We ran PBEsol on Ce$_2$MnIr$_4$As$_3$ (P$\bar{4}$m2) (remark: not the ground state) and found that its enthalpy of formation is -0.66 eV per atom.

We ran PBEsol on Ru6In5Sn (Cmmm) and found that its enthalpy of formation is 0.04 eV per atom.